Calculated properties

Formula, Symmetry, System, Functional, Remark, Result
orthorhombic Bi2S2Se, Immm, "As-on-Se substitution (As_{Se}), 11.1% As-doped", HSE06, -, lattice constant a 4.097 Å; lattice constant b 5.529 Å; lattice constant c 13.13 Å; mean distance from the doped site to its 4 nearest neighbours 2.952 Å; change in volume per atom -0.563 %
Ta2NbWSi8, P2/m, "Hf substituting for Ta (site 2 of 2), 1 in 8", r2SCAN, -, lattice constant a 6.550 Å; lattice constant b 3.240 Å; lattice constant c 8.737 Å; mean distance from the doped site to its 10 nearest neighbours 2.726 Å; change in volume per atom 0.574 %
stannite Cu2ZnSiS4, -, "In-on-Zn substitution (In_{Zn}), substituted fraction x = 1/4", r2SCAN, -, lattice constant a 5.330 Å; lattice constant c 10.36 Å; mean distance from the doped site to its 4 nearest neighbours 2.598 Å; change in volume per atom 2.768 %
orthorhombic Al2BP3, Imm2, -, HSE06, -, lattice constant a 3.596 Å; lattice constant b 10.95 Å; lattice constant c 5.252 Å; density 2.532 g/cm³; mean distance to the nearest neighbour 2.118 Å; shortest distance between two atoms 1.982 Å
tetragonal Ti-V-Zn compound TiVZn4, P4/mmm, -, PBEsol, -, lattice constant a 2.717 Å; lattice constant c 11.21 Å; density 7.229 g/cm³; mean distance to the nearest neighbour 2.656 Å; shortest distance between two atoms 2.641 Å
rhombohedral Cd7S4Se3, R3, "Ga-on-Cd substitution (Ga_{Cd}) (site 3 of 3), substituted fraction x = 1/14", r2SCAN, -, lattice constant a 10.39 Å; lattice constant c 9.613 Å; mean distance from the doped site to its 6 nearest neighbours 2.684 Å; change in volume per atom -0.506 %
Tl3Ga3Se4Te2, Cm, -, r²SCAN+D3(BJ), -, lattice constant a 16.94 Å; lattice constant b 4.042 Å; lattice constant c 12.53 Å; density 6.478 g/cm³; mean distance to the nearest neighbour 2.555 Å; β of the conventional cell 123.6 °
K2HgGeI6, R3, "Bi substituting for Hg, 1 in 4", r2SCAN, -, lattice constant a 8.337 Å; lattice constant c 22.49 Å; mean distance from the doped site to its 3 nearest neighbours 3.159 Å; change in volume per atom -2.327 %
kesterite Cu2ZnSnSe4, I-4, "Co substituting for Cu (site 1 of 2), 1 in 8", r2SCAN, -, lattice constant a 5.720 Å; lattice constant c 11.38 Å; mean distance from the doped site to its 4 nearest neighbours 2.409 Å; change in volume per atom 0.731 %
monoclinic KMgAgSe2 (potassium magnesium silver selenide), C2/m, -, r2SCAN, -, lattice constant a 6.250 Å; lattice constant b 14.23 Å; lattice constant c 6.237 Å
monoclinic ordered Ga0.5Al0.5N, Cm, "Si-on-Ga substitution (Si_{Ga}) (site 1 of 2), 25% Si-doped", r2SCAN, -, lattice constant a 11.48 Å; lattice constant b 3.153 Å; lattice constant c 5.399 Å; mean distance from the doped site to its 4 nearest neighbours 1.779 Å; change in volume per atom -0.733 %
monoclinic Pb3S2Se, Cm, -, r2SCAN, -, lattice constant a 16.96 Å; lattice constant b 4.166 Å; lattice constant c 10.51 Å
CaPS3, -, "C-on-P substitution (C_{P}) in a sheet, substituted fraction x = 1/6", HSE06, -, lattice constant a 6.542 Å; height between the outermost atoms 3.365 Å; change in area per atom -0.554 %
tetragonal B5N4P, I-4, -, HSE06, -, lattice constant a 6.019 Å; lattice constant c 3.806 Å; density 3.398 g/cm³; mean distance to the nearest neighbour 1.612 Å; shortest distance between two atoms 1.584 Å
orthorhombic Sr3GeSe4, Pmn21, -, HSE06, -, lattice constant a 12.34 Å; lattice constant b 6.226 Å; lattice constant c 6.227 Å
cubic Zr-Au-Ga compound ZrAu2Ga, Fm-3m, -, r2SCAN, -, lattice constant a 6.620 Å
La3In5, Cmcm, "Ga substituting for In (site 2 of 3), 5% Ga", r2SCAN, -, lattice constant a 10.42 Å; lattice constant b 8.460 Å; lattice constant c 10.66 Å; mean distance from the doped site to its 10 nearest neighbours 3.286 Å; change in volume per atom -0.868 %
BaTa6O16, Amm2, "P substituting for O (site 4 of 10), 1 in 32", HSE06, -, lattice constant a 3.866 Å; lattice constant b 10.63 Å; lattice constant c 15.17 Å; mean distance from the doped site to its 2 nearest neighbours 2.356 Å; change in volume per atom 3.676 %
MnFe4Pt4Ni, P4mm, "Au substituting for Pt (site 3 of 4), 25% Au", r2SCAN, not the ground state, lattice constant a 2.746 Å; lattice constant c 18.35 Å; mean distance from the doped site to its 12 nearest neighbours 2.773 Å; change in volume per atom 1.788 %
ilmenite-type ZnSnO3, -, "Co-on-Zn substitution (Co_{Zn}), substituted fraction x = 1/8", r2SCAN, -, lattice constant a 5.299 Å; lattice constant c 14.05 Å; mean distance from the doped site to its 6 nearest neighbours 2.146 Å; change in volume per atom -0.052 %
Pt2PdNi5, R3m, "Ag substituting for Ni (site 1 of 5), 5% Ag", PBEsol, -, lattice constant a 2.644 Å; lattice constant c 49.80 Å; mean distance from the doped site to its 12 nearest neighbours 2.636 Å; change in volume per atom 1.407 %
tetragonal Sc-Ru-Zn compound Sc2RuZn4, P4/nmm, "Zr-on-Sc substitution (Zr_{Sc}) (10-fold site), substituted fraction x = 1/8", r2SCAN, -, lattice constant a 6.745 Å; lattice constant c 4.950 Å; mean distance from the doped site to its 10 nearest neighbours 2.743 Å; change in volume per atom 0.582 %
monoclinic LaPO4, P21/c, "N-on-O substitution (N_{O}) (site 2 of 4), substituted fraction x = 1/16", HSE06, -, lattice constant a 6.534 Å; lattice constant b 7.144 Å; lattice constant c 8.301 Å; mean distance from the doped site to its nearest neighbour 1.627 Å; change in volume per atom 0.949 %
anti-CdI2-type Ti2O, -, "N-on-O substitution (N_{O}), substituted fraction x = 1/9", r2SCAN, -, lattice constant a 2.960 Å; lattice constant c 4.796 Å; mean distance from the doped site to its 6 nearest neighbours 2.096 Å; change in volume per atom 0.187 %